DFT results

compound	symmetry	functional	remark	ΔE_mix vs. Pmm2 YTiPd6 and Pmm2 YTiCu6 [meV per atom]
YTiCu3Pd3	No. 6	PBEsol	doubtful: the cell and its end members may not have kept one structure	-28.79